## Mg-doped tetragonal (P42/nmc) Hf0.5Zr0.5O2 with Mg on 3.12% of cation sites and compensating vacancies on 1.56% of O sites, in-plane cell vectors of the polar phase's (001) plane scaled by +1% biaxial strain, own orientation of lowest energy, one special quasi-random Zr16Hf15MgO63 cell
r²SCAN+rVV10 results
remark: the tetragonal cell is distorted, and is tetragonal only on average
volume per cation site: 33.99 Å³
average in-plane stress (positive = tensile, negative = compressive): 4.5 GPa